C15H16AgN3O3S [P-1]
functional: r²SCAN+rVV10
mean Ag Bader volume: 20.7 Å³
mean C Bader volume: 9.6 Å³
mean O Bader volume: 16.7 Å³
mean N Bader volume: 13.0 Å³
mean H Bader volume: 6.0 Å³
mean S Bader volume: 21.2 Å³

Mg4Ag3Bi [R-3m]
functional: r²SCAN
elastic modulus c11: 103 GPa
elastic modulus c12: 45.2 GPa
elastic modulus c13: 31.2 GPa
elastic modulus c33: 75.3 GPa
elastic modulus c44: 13.3 GPa
elastic modulus c14: -11.3 GPa

MgNiCo2O6 [P-1]
functional: r²SCAN+U
elastic shear modulus: 74.9 GPa
Young's modulus: 183 GPa
Poisson coefficient: 0.22
density: 4.86 g/cm^3
bulk modulus (K): 98.2 GPa
universal anisotropy index A^U: 1.0

Na2O6PbTe [Pnn2]
functional: r²SCAN
electron DOS effective mass: 0.41 mₑ
conduction-band effective DOS at 300 K: 6.6e+18 cm⁻³
CB1–CB2 separation: 1.47 eV
hole mass: 4.5 mₑ
hole DOS effective mass: 7.4 mₑ
effective valence band density of states (300 K): 5.1e+20 cm⁻³